{"compound": "Ti2N2BrF", "space_group": "#11", "method": "r²SCAN+rVV10", "volume per atom [A^3/atom]": 15.6}
{"compound": "Cs2PdAs2", "space_group": "Cmcm", "method": "HSE06", "calculated E_g [eV]": 1.46}
{"compound": "NaRhS2", "space_group": "#166", "method": "r²SCAN+rVV10", "volume per atom [A^3/atom]": 17.3}
{"compound": "NaMn2AsTe", "space_group": "#99", "method": "HSE06", "E_f [eV atom⁻¹]": -0.69}
{"compound": "CdSbS2Cl", "space_group": "Pnma", "method": "r2SCAN", "crystallographic density D_x [g/cc]": 4.63, "energy relative to competing phases [meV per atom]": -11, "energy of cohesion [eV atom⁻¹]": 2.90}
{"compound": "WBO3", "space_group": "#167", "system": "face: (1 0 4)", "method": "a search for surface states (r²SCAN)", "calculated band gap at the surface [eV]": 0.95}
{"compound": "MnPd2F6", "space_group": "#41", "method": "r²SCAN+U", "crystallographic density D_x [g/cc]": 5.66}
{"compound": "AgSbS2", "space_group": "#227", "method": "HSE06", "magnetization M [Bohr magnetons per atom]": 0.00}
{"compound": "TaRuB", "space_group": "#51", "method": "PBE", "bulk modulus B_0 [GPa]": 291}
{"compound": "B2O3", "space_group": "Pbcn", "experiment": "B2O3 (phase not stated): formation enthalpy -1263 kJ/mol (298 K)", "method": "r2SCAN", "E_f [eV atom⁻¹]": -2.52}
{"compound": "Zr6RuSn2", "space_group": "#189", "method": "r2SCAN", "crystallographic density D_x [g/cc]": 7.47, "energy relative to competing phases [meV per atom]": 29, "energy of cohesion [eV atom⁻¹]": 5.72, "density of states at the Fermi energy [per eV per atom]": 1.13}
{"compound": "MgHgO2", "space_group": "#166", "method": "HSE06", "E_f [eV atom⁻¹]": -1.52}